Simulation summary

## As2Se3 (C2/m), -1.5% uniaxial strain along [100]
r²SCAN+D3(BJ) results
remark: without LO-TO splitting
highest optical phonon frequency at Γ: 251 cm^-1

## VK3Se4 (I-43m)
LDA results
remark: without LO-TO splitting
highest optical phonon frequency at Γ: 366 cm^-1

## Te2Se (R3m), at 0.5 GPa
r²SCAN+D3(BJ) results
remark: without LO-TO splitting
highest optical phonon frequency at Γ: 206 cm^-1

## FePtAl2 (P4/mmm)
r2SCAN results
remark: without LO-TO splitting
highest optical phonon frequency at Γ: 462 cm^-1

## MoV5N6 (P-62m)
PBEsol results
remark: without LO-TO splitting
highest optical phonon frequency at Γ: 695 cm^-1

## ScNi4Au (F-43m), +1.2% uniaxial strain along [111]
r2SCAN results
remark: without LO-TO splitting
highest optical phonon frequency at Γ: 356 cm^-1

## NaRb4H5 (R-3m)
r2SCAN results
remark: without LO-TO splitting
highest optical phonon frequency at Γ: 794 cm^-1

## AuCs3Br2 (I4/mmm), on the lattice of Cs3AuI2
HSE06 results
remark: without LO-TO splitting
highest optical phonon frequency at Γ: 63 cm^-1

## AlSn3C3N (Pm)
SevenNet-0 (machine-learned potential) results
remark: without LO-TO splitting
highest optical phonon frequency at Γ: 730 cm^-1

## GaInLi2SeTe3 (P1), at 6 GPa
PBEsol results
remark: without LO-TO splitting
highest optical phonon frequency at Γ: 385 cm^-1

## D03 Fe3Ge
MACE-MPA-0 (machine-learned potential) results
remark: without LO-TO splitting
highest optical phonon frequency at Γ: 244 cm^-1

## In3Cd3P3Se2S (Cm), at 1.5 GPa
SevenNet-l3i5 (machine-learned potential) results
remark: without LO-TO splitting
highest optical phonon frequency at Γ: 324 cm^-1

## InNi6Ta (P4/mmm)
MACE-MPA-0 (machine-learned potential) results
remark: without LO-TO splitting
highest optical phonon frequency at Γ: 244 cm^-1

## InZrHf (P4/nmm), -3.6% biaxial strain in the (110) plane
PBEsol results
remark: without LO-TO splitting
highest optical phonon frequency at Γ: 226 cm^-1

## anti-CdI2-type Ti2O (P-3m1), +1% uniaxial strain along [1-100]
PBEsol results
remark: without LO-TO splitting
highest optical phonon frequency at Γ: 502 cm^-1

## GaYCu2Se4 (I-42m), on the lattice of Cu2InGaSe4
r2SCAN results
remark: without LO-TO splitting
highest optical phonon frequency at Γ: 262 cm^-1